DFT results

Compound; Case; Theory; Remark; BE(W 4f7/2) relative to the Fermi edge with single-line experimental calibration [eV]; ΔBE(W 4f7/2) vs. the substrate peak [eV]; ΔBE_initial(W 4f7/2) vs. substrate peak [eV]; Final-state term of ΔE_B(W 4f7/2) relative to the substrate peak [eV]
clean W(110); "surface W atom (bonded to 10 W, and to Zn of the adsorbate; level with the adsorbate-free surface's top heavy atom; one of 4 alike) beside the adsorbed product of the step ZnEt* → Zn* + Et* (earlier: ZnEt2 dissociates at its bond to Et), coverage 0.88 per nm²"; r2SCAN ΔSCF on r2SCAN+rVV10 geometries; "its lab check passed, but had no case like this; the product may have lower forms"; 31.00; -0.39; -0.28; -0.11